First-principles data

| Crystal | Space group | System | Theory | Remark | Result | observed |
|---|---|---|---|---|---|---|
| Mg5ZnO6 | Cmmm | -0.5% biaxial strain in the (001) plane | PET-OMat-S (machine-learned potential) | - | strain energy per atom 0.444 meV/atom; ⟨σ_∥⟩ (tension positive) -1.470 GPa | - |
| Zr2Sn3Al3 | P-4m2 | - | PW91 | - | average DOS within approximately ±0.2 eV of the Fermi level 0.527 states/eV per atom | - |
| beta-Sb2Te3 | C2/m | at 4 GPa | LDA | - | calculated band gap E_g 0.00 eV | Sb2Te3 (phase not stated): band gap 0.3 eV (approximate value, p-type) |
| alpha-NaMnO2 | C2/m | - | PBEsol | - | magnetic moment per atom 0.00 μB/atom | - |
| TlIn2P3 | P3m1 | +3% uniaxial strain along [1-100] | PBEsol | - | mean transverse normal strain -0.829 % | - |
| Co2ZrSn2 | I4/mmm | - | MACE-MPA-0 (machine-learned potential) | without LO-TO splitting | top zone-centre optical mode 249 cm^-1 | - |
| Li5VNi4O10 | R-3m | - | r2SCAN | - | magnetic moment per atom 0.30 μB/atom | - |
| α-MnS | Fm-3m | at 12 GPa | PBE | not the ground state | lattice constant a 4.820 Å; D_calc 5.162 g cm⁻³; average nearest-neighbour interatomic distance 2.410 Å; minimum distance from Mn to its nearest neighbors 2.410 Å; d_max from Mn to its first coordination shell 2.410 Å; ΔV/V -15.05 % | MnS (Fm-3m) at ambient pressure: density 4 g/cm³ (green form); MnS (α, cF8, Fm-3m) at ambient pressure: a = 5.22 Å |
| AgPb2Sn2 | Ccc2 | - | PBEsol+D3(BJ) | - | average DOS within approximately ±0.2 eV of the Fermi level 0.534 states/eV per atom | - |
| Sc2LuAlO6 | P-6m2 | at 1.5 GPa | PBEsol | - | direction-averaged hole mass m_h (harmonic mean) 1.181 mₑ | - |
| Na3SI | R3m | - | r2SCAN+D3(BJ) | - | formation enthalpy -1.41 eV/atom | - |
| Li2SnN2 | P-3m1 | +1.5% uniaxial strain along [0001] | PBE+D3 | - | cell volume per atom 10.5 Å³ per atom | - |
| MgCdSnGeO6 | R3 | - | PBEsol | - | D_calc 6.271 g cm⁻³; average nearest-neighbour interatomic distance 1.977 Å; lattice constant a 5.229 Å; c-axis length 14.22 Å; mean bond length between the Cd site and its 6 nearest neighbours 2.319 Å | - |
| Si7C | Cm | - | PBEsol | - | mean bond length between the C site and its 4 nearest neighbours 2.031 Å | - |
| Hf2Se3S | - | two-dimensional crystal, +0.8% uniaxial strain along a shortest lattice vector | PET-OMAD-S (machine-learned potential) | - | strain energy per atom 0.476 meV/atom; uniaxial stress (tension positive) 0.490 N/m | - |
| LuScO3 | R3m | on the lattice of InScO3 | WC | - | direction-averaged hole mass m_h (harmonic mean) 0.857 mₑ | - |